[RPBE//rev-vdW-DF2] dissociation of adsorbed H2 into 2 adsorbed H on Ru(10-15) precovered with 2.4 N,N'-dimethylacetamidinate per nm², 1.69 nm² cell, Me-amd: N,N'-dimethylacetamidinate (remark: the clean surface's cell may differ in width): energy of the transition state less that on the clean surface, both relative to the gas = 0.86 eV